Simulation summary

Compound, Symmetry, Method, Result
tetragonal BeGa4MnSe8, "P-4, no. 81", DFT-r2SCAN, band center ε_4p − E_VBM of occupied Se states -2.46 eV
monoclinic NbRb2SSe2, "C2/m, no. 12", r2SCAN+rVV10, band center ε_3p − E_VBM of occupied S states -3.49 eV
monoclinic BeBr4GaK, "P21/m, no. 11", r2SCAN+rVV10, band center ε_4p − E_VBM of occupied Br states -1.67 eV
monoclinic MnNa2S4Sn, "C2, no. 5", r2SCAN+rVV10, band center ε_3p − E_VBM of occupied S states -2.53 eV